DFT results

TaMn4Ru (F-43m) / r²SCAN / Ta-site Vzz -10.1 ×10²¹ V/m² / ηQ(Ta) 0.55 / size of the Ta NMR quadrupolar coupling CQ 773 MHz / frequency of the uppermost Ta NQR line 161 MHz / Mn-site Vzz -4.57 ×10²¹ V/m² / ηQ(Mn) 0.11